DFT (r2SCAN) predicts that monoclinic (P21/c) Hf0.5Zr0.5O2 (clamped to the polar phase's (111) plane at +2% biaxial strain, in its own lowest orientation, one quasi-random Hf16Zr16O64 cell) (remark: not checked against measurements) has a total energy relative to the ferroelectric orthorhombic (Pca2_1) film of -18.0 meV per formula unit.
r2SCAN+rVV10 predicts that the antipolar Pbca phase of HfO2 with 6.25% Si substitution on the cation sublattice (clamped to the polar phase's (111) plane at +2% biaxial strain, in its own lowest orientation, one quasi-random Hf30Si2O64 cell) (remark: not checked against measurements; the polar phase is strongly distorted) has a total energy relative to the ferroelectric orthorhombic (Pca2_1) film of 37.3 meV per formula unit.
DFT (r2SCAN) gives Pca2₁ HfO2 (clamped to the polar phase's (101) plane at -2% biaxial strain, in its own lowest orientation) (remark: not checked against measurements) a total energy relative to the ferroelectric orthorhombic (Pca2_1) film of 0.0 meV per formula unit.
DFT-PBEsol predicts that polar orthorhombic (Pca21) ZrO2 with Ca on 3.12% of the cation sites and compensating vacancies on 1.56% of the O sites (clamped to the polar phase's (111) plane at 0% biaxial strain, in its own lowest orientation, one quasi-random Zr31CaO63 cell) (remark: not checked against measurements) has a total energy relative to the ferroelectric orthorhombic (Pca2_1) film of 0.0 meV per formula unit.
DFT (r2SCAN) predicts that P21/c Hf0.5Zr0.5O2 with 6.25% of the cations replaced by Y, charge-balanced by O vacancies at 1.56% site concentration (clamped to the polar phase's (111) plane at +3% biaxial strain, in its own lowest orientation, one quasi-random Hf15Zr15Y2O63 cell) (remark: not checked against measurements) has a total energy relative to the ferroelectric orthorhombic (Pca2_1) film of -41.2 meV per formula unit.
DFT (LDA) gives Si-doped polar orthorhombic ZrO2 (Pca2₁) with Si on 6.25% of cation sites (clamped to the polar phase's (111) plane at -1% biaxial strain, in its own lowest orientation, one quasi-random Zr30Si2O64 cell) (remark: not checked against measurements) a total energy relative to the ferroelectric orthorhombic (Pca2_1) film of 0.0 meV per formula unit.
DFT (r2SCAN) gives the antipolar Pbca phase of ZrO2 with 6.25% Ge substitution on the cation sublattice (clamped to the polar phase's (111) plane at -2% biaxial strain, in its own lowest orientation, one quasi-random Zr30Ge2O64 cell) (remark: not checked against measurements) a total energy relative to the ferroelectric orthorhombic (Pca2_1) film of 2.4 meV per formula unit.
DFT (r2SCAN) predicts that antipolar orthorhombic (Pbca) Hf0.5Zr0.5O2 with Ca on 3.12% of the cation sites and compensating vacancies on 1.56% of the O sites (clamped to the polar phase's (001) plane at +1% biaxial strain, in its own lowest orientation, one quasi-random Zr16Hf15CaO63 cell) (remark: not checked against measurements) has a total energy relative to the ferroelectric orthorhombic (Pca2_1) film of -15.0 meV per formula unit.
HSE06 on r2SCAN+rVV10 geometries gives ZrO2 + 6.25 at.% Y + 6.25 at.% Ta (cation basis), orthorhombic Pbca, antipolar (clamped to the polar phase's (001) plane at +2% biaxial strain, in its own lowest orientation, one quasi-random Zr28Y2Ta2O64 cell) (remark: not checked against measurements) a total energy relative to the ferroelectric orthorhombic (Pca2_1) film of -6.8 meV per formula unit.
DFT (LDA) predicts that the antipolar Pbca phase of ZrO2 with Gd substituted on 6.25% of the cation sites and 1.56% of the O sites vacant for charge compensation (clamped to the polar phase's (001) plane at +1% biaxial strain, in its own lowest orientation, one quasi-random Zr30Gd2O63 cell) (remark: not checked against measurements) has a total energy relative to the ferroelectric orthorhombic (Pca2_1) film of -12.2 meV per formula unit.
HSE06 on r2SCAN+rVV10 geometries gives polar orthorhombic (Pca21) ZrO2 with Ce on 6.25% of the cation sites (clamped to the polar phase's (111) plane at +3% biaxial strain, in its own lowest orientation, one quasi-random Zr30Ce2O64 cell) (remark: not checked against measurements) a total energy relative to the ferroelectric orthorhombic (Pca2_1) film of 0.0 meV per formula unit.
DFT (r2SCAN) predicts that t-phase Hf0.5Zr0.5O2 (P42/nmc) with 6.25% Ga (cation-site basis) and 1.56% compensating O vacancies (O-site basis) (clamped to the polar phase's (001) plane at -1% biaxial strain, in its own lowest orientation, one quasi-random Hf15Zr15Ga2O63 cell) (remark: the same calculation in r2SCAN+rVV10 missed its lab check; the tetragonal cell has distorted in this method) has a total energy relative to the ferroelectric orthorhombic (Pca2_1) film of 14.9 meV per formula unit.
DFT (LDA) predicts that polar orthorhombic (Pca21) HfO2 with Mg on 3.12% of the cation sites and compensating vacancies on 1.56% of the O sites (clamped to the polar phase's (111) plane at -3% biaxial strain, in its own lowest orientation, one quasi-random Hf31MgO63 cell) (remark: not checked against measurements) has a total energy relative to the ferroelectric orthorhombic (Pca2_1) film of 0.0 meV per formula unit.
r2SCAN+rVV10 predicts that polar orthorhombic (Pca21) HfO2 with Ca on 3.12% of the cation sites and compensating vacancies on 1.56% of the O sites (clamped to the polar phase's (001) plane at +1% biaxial strain, in its own lowest orientation, one quasi-random Hf31CaO63 cell) (remark: not checked against measurements) has a total energy relative to the ferroelectric orthorhombic (Pca2_1) film of -5.9 meV per formula unit.
HSE06 on r2SCAN+rVV10 geometries predicts that the antipolar Pbca phase of ZrO2 with Y substituted on 6.25% of the cation sites and 1.56% of the O sites vacant for charge compensation (clamped to the polar phase's (001) plane at +2% biaxial strain, in its own lowest orientation, one quasi-random Zr30Y2O63 cell) (remark: not checked against measurements) has a total energy relative to the ferroelectric orthorhombic (Pca2_1) film of -8.3 meV per formula unit.
DFT (r2SCAN) gives polar orthorhombic (Pca21) Hf0.5Zr0.5O2 with Ce on 6.25% of the cation sites (clamped to the polar phase's (111) plane at -3% biaxial strain, in its own lowest orientation, one quasi-random Hf15Zr15Ce2O64 cell) (remark: not checked against measurements) a total energy relative to the ferroelectric orthorhombic (Pca2_1) film of -0.7 meV per formula unit.
HSE06 on r2SCAN+rVV10 geometries gives tetragonal (P42/nmc) Hf0.5Zr0.5O2 doped with 6.25 at.% Ti (cation basis) (clamped to the polar phase's (111) plane at -3% biaxial strain, in its own lowest orientation, one quasi-random Hf15Zr15Ti2O64 cell) (remark: the same calculation in r2SCAN+rVV10 missed its lab check; the tetragonal cell is distorted, and is tetragonal only on average) a total energy relative to the ferroelectric orthorhombic (Pca2_1) film of -48.4 meV per formula unit.
DFT (r2SCAN) gives Si-doped polar orthorhombic Hf0.5Zr0.5O2 (Pca2₁) with Si on 6.25% of cation sites (clamped to the polar phase's (111) plane at -1% biaxial strain, in its own lowest orientation, one quasi-random Hf15Zr15Si2O64 cell) (remark: not checked against measurements) a total energy relative to the ferroelectric orthorhombic (Pca2_1) film of 0.0 meV per formula unit.
r2SCAN+rVV10 predicts that cerium-doped HfO2, monoclinic P21/c polymorph, 6.25% cation-site doping (clamped to the polar phase's (001) plane at -1% biaxial strain, in its own lowest orientation, one quasi-random Hf30Ce2O64 cell) (remark: not checked against measurements) has a total energy relative to the ferroelectric orthorhombic (Pca2_1) film of -19.2 meV per formula unit.
DFT (LDA) gives titanium-doped ZrO2, monoclinic P21/c polymorph, 6.25% cation-site doping (clamped to the polar phase's (111) plane at 0% biaxial strain, in its own lowest orientation, one quasi-random Zr30Ti2O64 cell) (remark: not checked against measurements; the monoclinic phase is strongly distorted) a total energy relative to the ferroelectric orthorhombic (Pca2_1) film of 43.8 meV per formula unit.
DFT (LDA) gives antipolar orthorhombic (Pbca) ZrO2 with Mg on 3.12% of the cation sites and compensating vacancies on 1.56% of the O sites (clamped to the polar phase's (111) plane at +1% biaxial strain, in its own lowest orientation, one quasi-random Zr31MgO63 cell) (remark: not checked against measurements) a total energy relative to the ferroelectric orthorhombic (Pca2_1) film of -4.4 meV per formula unit.
HSE06 on r2SCAN+rVV10 geometries predicts that t-ZrO2 (P42/nmc) (clamped to the polar phase's (001) plane at -2% biaxial strain, in its own lowest orientation) (remark: the same calculation in r2SCAN+rVV10 missed its lab check) has a total energy relative to the ferroelectric orthorhombic (Pca2_1) film of 22.2 meV per formula unit.
DFT (LDA) gives polar orthorhombic (Pca21) Hf0.5Zr0.5O2 with Ge on 6.25% of the cation sites (clamped to the polar phase's (001) plane at -3% biaxial strain, in its own lowest orientation, one quasi-random Hf15Zr15Ge2O64 cell) (remark: not checked against measurements) a total energy relative to the ferroelectric orthorhombic (Pca2_1) film of -57.5 meV per formula unit.
DFT (r2SCAN) predicts that t-phase Hf0.5Zr0.5O2 (P42/nmc) with 6.25% Al (cation-site basis) and 1.56% compensating O vacancies (O-site basis) (clamped to the polar phase's (111) plane at +2% biaxial strain, in its own lowest orientation, one quasi-random Hf15Zr15Al2O63 cell) (remark: the same calculation in r2SCAN+rVV10 missed its lab check; the tetragonal cell is distorted, and is tetragonal only on average) has a total energy relative to the ferroelectric orthorhombic (Pca2_1) film of 5.3 meV per formula unit.